AlFeNaH₆ [P312] / r2SCAN meta-GGA / modulus of rigidity (G): 28 GPa / modulus of elasticity in tension: 72 GPa
V₆Sr₅O₁₈ [Pmmm] / r2SCAN meta-GGA / modulus of rigidity (G): 117 GPa / modulus of elasticity in tension: 291 GPa
Be₂Fe [Fd3̄m] / r2SCAN meta-GGA / modulus of rigidity (G): 153 GPa / modulus of elasticity in tension: 345 GPa
NbFeMnBa₄SbO₁₂ [P4₂mc] / r2SCAN meta-GGA / modulus of rigidity (G): 86 GPa / modulus of elasticity in tension: 214 GPa
Hg₃Sb₂Se₃ [R3m] / r²SCAN+D4 / modulus of rigidity (G): 16 GPa / modulus of elasticity in tension: 43 GPa
SrHf7O15 [P-1] / r2SCAN meta-GGA / modulus of rigidity (G): 78 GPa / modulus of elasticity in tension: 202 GPa
Pr₂B₄O₈ICl [P1̄] / r²SCAN+rVV10 / modulus of rigidity (G): 37 GPa / modulus of elasticity in tension: 97 GPa
PO [P-1] / r²SCAN+rVV10 / modulus of rigidity (G): 15 GPa / modulus of elasticity in tension: 39 GPa